DFT results

We ran GGA-PBEsol on RuAgP (space group F-43m, No. 216) (remark: without LO-TO splitting) and found that its highest optical phonon frequency at Γ is 314 1/cm.
We ran GGA-PBEsol on ZnBi2O4 (space group C2/m, No. 12) (remark: without LO-TO splitting) and found that its highest optical phonon frequency at Γ is 603 1/cm.
When AgTi4 (space group R-3m, No. 166) is calculated with EAM (force field) (remark: without LO-TO splitting), the highest optical phonon frequency at Γ is 270 1/cm.
We ran MACE-MPA-0 (machine-learned potential) on Nb2Ru3Co (space group R-3m, No. 166) (remark: without LO-TO splitting) and found that its highest optical phonon frequency at Γ is 273 1/cm.
When Y6Ga3O2 (space group I4/mmm, No. 139) is calculated with HSE (remark: without LO-TO splitting), the highest optical phonon frequency at Γ is 352 1/cm.
When TaZrSTe3 (space group P3m1, No. 156) is calculated with rVV10 (remark: without LO-TO splitting), the highest optical phonon frequency at Γ is 276 1/cm.
When GeSiO4 (space group C2221, No. 20) (+1.5% (010) biaxial strain) is calculated with GGA-PBEsol (remark: without LO-TO splitting), the highest optical phonon frequency at Γ is 1099 1/cm.
When Hf2GeSiO8 (space group P-4m2, No. 115) is calculated with GGA-PBEsol (remark: without LO-TO splitting), the highest optical phonon frequency at Γ is 828 1/cm.